Computed values

Calculations on the atomic O adsorbate on the Ir(100) slab (1.7 O/nm², most stable site) with RPBE on rescaled rev-vdW-DF2 geometries (remark: the same calculation in rev-vdW-DF2 missed its lab check on pure metals; the real surface reconstructs, unlike this one) yield a ΔE_ads for H2O(g) + * → O* + H2(g) (negative if exothermic) of 0.72 eV.
Calculations on atomic N on the stepped (10-15) facet of Ru (1.0 N/nm², most stable site) with rev-vdW-DF2 (remark: this method missed its lab check on pure metals) yield an adsorption energy for NH3(g) + * → N* + 3/2 H2(g) (negative if exothermic) of -0.51 eV.
With r2SCAN+rVV10 on rescaled rev-vdW-DF2 geometries, we obtain for atomic F on the Si-terminated C49-TiSi2(021) surface (axes a < c < b, 1.2 F atoms/nm², most stable site) (remark: the same calculation in rev-vdW-DF2 missed its lab check on pure metals; the real surface would probably be partly covered by its own adatoms) an adsorption energy of F referenced to gaseous HF minus ½ H2, negative if exothermic of -1.41 eV.
With RPBE//r2SCAN+rVV10, we obtain for the reaction GaCH3(g) → GaCH3* (adsorption of a growth species) on clean InSb (110) (1.80 nm² surface cell) (remark: not checked against measurements) an adsorbate binding energy Eb (negative if bound) of -0.92 eV.
With r2SCAN+rVV10, we obtain for one Ar atom on free-standing monolayer 1H-MoS2 with two S vacancies, one in each face and as close as they can be (remark: r2SCAN+rVV10 missed its lab check on the few such cases measured) an energy of physisorption (negative if energetically favourable) of -0.149 eV.
With rev-vdW-DF2 on r2SCAN+rVV10 geometries, we obtain for one N2 molecule on free-standing monolayer 1H-MoS2 with a vacancy of one Mo and three of its S neighbours (cut from the upper face) (remark: r2SCAN+rVV10 missed its lab check on the few such cases measured; the defect has reconstructed, with an atom moved to another site) an adsorption energy in the physisorption well on the upper side, negative if bound of -0.128 eV.
Calculations on the reaction InCl(g) → InCl* (adsorption of a growth species) on clean GaSb(110) (1.58 nm² cell) with HSE06-D3(BJ)//r2SCAN+rVV10 (remark: not checked against measurements) yield an adsorbate binding energy Eb (negative if bound) of -1.73 eV.
Calculations on the reaction InCH3(g) → InCH3* (adsorption of a growth species) on bare AlAs(110) (1.36 nm² supercell) with r2SCAN+rVV10 (remark: not checked against measurements) yield an Ead (negative if bound) of -1.97 eV.
With r2SCAN+rVV10 on rescaled rev-vdW-DF2 geometries, we obtain for atomic S on the W(110) surface (1.8 S atoms/nm², most stable site) (remark: the same calculation in rev-vdW-DF2 missed its lab check on pure metals) a ΔE_ads for H2S(g) + * → S* + H2(g) (negative if exothermic) of -3.27 eV.
Calculations on the Cl adatom on the mixed Co/Si-terminated CoSi2(110) surface (1.2 Cl/nm², most stable site) with RPBE on rescaled rev-vdW-DF2 geometries (remark: the same calculation in rev-vdW-DF2 missed its lab check on pure metals) yield an adsorption energy of Cl referenced to gaseous HCl minus ½ H2, negative if exothermic of -0.67 eV.
With rev-vdW-DF2, we obtain for the P adatom on the mixed Si/Ti-terminated TiSi(210) surface (axes b < c < a, 1.0 P atoms/nm², most stable site) (remark: this method missed its lab check on pure metals) an adsorption energy for PH3(g) + * → P* + 3/2 H2(g) (negative if exothermic) of -1.10 eV.
With rev-vdW-DF2//r2SCAN+rVV10, we obtain for the reaction InCH3(g) → InCH3* (adsorption of a growth species) on bare GaP(110) (1.25 nm² supercell) (remark: not checked against measurements) an Ead (negative if bound) of -1.81 eV.